Simulation summary

amorphous Ga-Zn oxide (Ga:Zn = 1:2), O atom (bonded to 1 Ga and 3 Zn; 2.94 Å from the defect) at interstitial H (charge -1; as H on metal; nearest metals Zn at 1.6 Å, Zn at 1.7 Å, Zn at 2.9 Å, Zn at 3.1 Å and Ga at 3.2 Å) by DFT (r2SCAN) (remark: such values missed their lab check; a learned potential made the glass; usually not the lowest form at this charge) → ¹⁷O quadrupolar coupling constant C_Q 3.00 MHz, EFG asymmetry parameter η 0.30
SiBr* + H* → HBr* + Si* step on the Si-terminated (110) facet of Mo<sub>5</sub>Si<sub>3</sub> by r2SCAN+rVV10//rev-vdW-DF2 (remark: the same calculation in rev-vdW-DF2 missed its lab check) → E<sub>TS</sub> − E<sub>IS</sub>, with the reactants adsorbed separately as the initial state 2.14 eV
clean (110) facet of RuO<sub>2</sub>, ordered monolayer of the thiol C12H26S (R-SH → RS* + H*, R = dodecyl, H* on a surface anion), coverage 3.4 molecules nm⁻², 2 per surface cell by BEEF-vdW on rev-vdW-DF2 geometries (remark: not checked against measurements; r2SCAN+rVV10's magnetism here may be an artefact) → work function of the unfunctionalized surface 5.79 eV
fluorinated monoclinic HfO2(001), with 7.6 bridging F per nm², C atom (bonded to 2 H and 2 C; one of 2 alike) of intact adsorbed Ru(EtCp)2, coverage 0.95 per nm² by HSE06 ΔSCF on r2SCAN+rVV10 geometries (remark: its lab check passed, but had no case like this; one of several forms of this termination; the surface is metastable, as it has a lower form) → E<sub>B</sub>(C 1s) (adsorbate-free surface E<sub>vac</sub> = 0, calibrated to one experimental line) 290.36 eV
4H-SiC, Mg-on-Si substitution complexed with an O interstitial defect (Mg<sub>Si</sub>–O<sub>i</sub>), 4H polytype, charge +1, Cs symmetry, atom: the defect's O, with 1 C, 1 Si and 1 Mg as neighbours by DFT (r2SCAN) → highest single-atom vibrational wavenumber with all other atoms frozen 904 cm⁻¹, middle principal Einstein frequency of the atom with the rest of the lattice held fixed 596 cm⁻¹, single-atom vibrational frequency in the softest direction with all other atoms frozen 281 cm⁻¹
monoclinic ZrO<sub>2</sub> in P2<sub>1</sub>/c, no. 14, Sr-on-Zr substitution (Sr<sub>Zr</sub>), total magnetic moment 2 μB for q = +2 and 1 μB for q = +1, metastable configuration at q = +1 by hybrid DFT (HSE06) (remark: the same atoms are lower as another defect) → ΔQ (+2/+1) 2.66 amu^½ Å, peak atomic displacement for the +2/+1 charge-state pair 0.21 Å
diamond-cubic Ge in Fd-3m, Si on Ge's site next to interstitial Li, at the measured lattice, charge +1, C2v symmetry, local vibrational mode: the highest of 6, shared by the defect's Si and Li by DFT (r2SCAN) → ν<sub>harm</sub> 389 cm⁻¹, harmonic mode frequency ω (64-site supercell, Brillouin zone sampled at one point) 396 cm⁻¹, vibrational frequency in the harmonic approximation with lithium-6 rather than lithium-7 in the defect centre 405 cm⁻¹, harmonic wavenumber for ²⁸Si → ³⁰Si isotopic substitution at the Si atom of the defect 384 cm⁻¹
a free-standing (0001) film of 7 cation layers cut from wurtzite (P63mc) AlN, 2×2 cell, with 3 × (OH⁻ added on the positive face and H⁺ added on the negative face), doped with 1 Y for Al per 33 Å² cell, dopants in the outermost cation layer at the polarization's negative face by r2SCAN+rVV10 (remark: not checked against measurements; includes a lasting rearrangement of the host) → mean doping-induced bond-vector change in cation layer 7 from the positive polar face 0.48 Å